DFT results

## monoclinic Sc₆AsP₂Sb₃ (C2/m, #12), -1.5% (010) biaxial strain
DFT (PBEsol) results
density of states within about 0.4 eV of the Fermi energy: 0.263 states/eV per atom
strain energy E_s: 4.651 meV per atom
mean in-plane stress (negative in compression): -2.427 GPa

## zeta-dimanganese nitride
DFT-LDA results
density of states within about 0.4 eV of the Fermi energy: 0.690 states/eV per atom
spin polarization ratio near the Fermi energy: 4.77 %
largest atomic spin magnetic moment: 2.274 μ_B
experiment: ordered moment = 1.6 μB (orthorhombic, for Mn, 120 K)

## cubic lanthanum gold oxide LaAu₇O₁₂ (Im3̄, #204)
AM05 results
density of states within about 0.4 eV of the Fermi energy: 0.313 states/eV per atom

## triclinic Mg-Y-Zn-Cd compound MgY₂Zn₂Cd₂ (P1̄, #2), P1̄-ordered, unlike-pair fraction 43%
HSE03 results
density of states within about 0.4 eV of the Fermi energy: 0.518 states/eV per atom

## orthorhombic ruthenium cobalt silicide RuCo₃Si₈ (Cmmm, #65), under an applied pressure of 12 GPa
r2SCAN meta-GGA results
density of states within about 0.4 eV of the Fermi energy: 0.355 states/eV per atom

## monoclinic La-Y-Rh-In compound LaYRh₂In₄ (C2/m, #12), under an applied pressure of 4.5 GPa
DFT (PBEsol) results
density of states within about 0.4 eV of the Fermi energy: 0.498 states/eV per atom

## orthorhombic lanthanum yttrium oxide LaY₂O₄ (Cmcm, #63), keeping the LaSc₂O₄ lattice
vdW-DF-cx results
density of states within about 0.4 eV of the Fermi energy: 0.189 states/eV per atom

## orthorhombic Ag-In compound Ag₁₃In₃ (Amm2, #38), under uniaxial strain of +2% in the [100] direction, other dimensions fixed
DFT-LDA results
density of states within about 0.4 eV of the Fermi energy: 0.299 states/eV per atom

## InGa6Sb5As2 (R3m), +1.5% biaxial strain in the (0001) plane
r2SCAN meta-GGA results
density of states within about 0.4 eV of the Fermi energy: 0.049 states/eV per atom
strain energy E_s: 4.617 meV per atom
mean in-plane stress (negative in compression): 1.784 GPa

## rhombohedral ruthenium cobalt silicide Ru₂Co₃Si₁₀ (R3̄m, #166), under an applied pressure of 7.5 GPa
LAK results
density of states within about 0.4 eV of the Fermi energy: 0.347 states/eV per atom

## monoclinic Al₇P₂N₃Sb₂ (Cm, #8)
DFT-LDA results
density of states within about 0.4 eV of the Fermi energy: 0.131 states/eV per atom

## orthorhombic Ru-Cu-Al compound RuCu₃Al₈ (C222, #21)
rSCAN results
density of states within about 0.4 eV of the Fermi energy: 0.377 states/eV per atom